Y6CuSe3S2 (space group C2/m, No. 12) by r2SCAN meta-GGA => 44 component of the elastic stiffness tensor in Voigt notation 61.6 GPa, 55 component of the elastic stiffness tensor in Voigt notation 59.3 GPa, 66 component of the elastic stiffness tensor in Voigt notation 48.6 GPa, 15 component of the elastic stiffness tensor in Voigt notation -19.6 GPa, 25 component of the elastic stiffness tensor in Voigt notation 20.3 GPa, 35 component of the elastic stiffness tensor in Voigt notation -2.0 GPa
MgAlSi (space group Pnma, No. 62) by r2SCAN meta-GGA => average QTAIM atomic volume of Mg 6.5 Å^3, average QTAIM atomic volume of Al 10.9 Å^3, average QTAIM atomic volume of Si 35.1 Å^3
RuGa2 (space group Fddd, No. 70) by HSE06 hybrid DFT => theoretical VBM–CBM gap 0.6 eV; vs experiment: band gap 0.42 eV (thermal gap)
C12H18N4 (space group P2_1/c, No. 14) by r2SCAN meta-GGA => band gap Eg neglecting spin-orbit coupling (r2SCAN) 3.36 eV
Sb2(PO4)3 (space group R-3) by r2SCAN meta-GGA => formation energy per atom -2.0 eV atom⁻¹
C5H4O4 (space group Cmcm, No. 63) by r²SCAN+rVV10 shifted to the HSE06 gap => refractive index na at 589 nm 1.78, real part of the refractive index for E ∥ b at 589 nm 1.67, index of refraction for c-polarized light (589 nm) 1.48
W2O2Te3Se4Cl8 (space group Cc, No. 9) by r²SCAN+U+rVV10 => CBM effective mass 2.50 m0
GaF3 (space group Fd-3m, No. 227) by r2SCAN meta-GGA => Ga-site Vzz -0.90 ×10²¹ V/m², quadrupole asymmetry parameter for gallium 0.00, magnitude of e²qQ/h at the Ga site 3.71 MHz, highest Ga NQR frequency 1.86 MHz, F-site Vzz 14.1 ×10²¹ V/m², quadrupole asymmetry parameter for fluorine 0.28
V2CrNiIr2Al2 (space group P-4m2) by r2SCAN meta-GGA => imaginary part of the dielectric constant due to interband transitions at 3 eV 24, imaginary part of the dielectric constant due to interband transitions at 5 eV 10
K4Au2SbP (space group Amm2, No. 38) by r²SCAN+rVV10 => formation energy per atom -0.6 eV atom⁻¹
TlNpVO6 (space group C2, No. 5) by r²SCAN shifted to the HSE06 gap => RI at 589 nm (30° from the c axis) 1.87, real part of the refractive index for E ∥ b at 589 nm 2.02, 589 nm refractive index along an indicatrix axis inclined at 36° to a 2.03
Ba2Au2SnP (space group P-6m2, No. 187) by r2SCAN meta-GGA => unscreened intraband plasma energy 3.18 eV, minimum principal-axis bare plasma energy ħω_p,min 0.45 eV, lowest plasmon frequency 10.58 eV, fraction of incident sunlight absorbed by an opaque specimen 57 %, luminous transmittance T_lum for a 10 nm thin film 43 %, energy width ΔE of the hyperbolic window 0.32 eV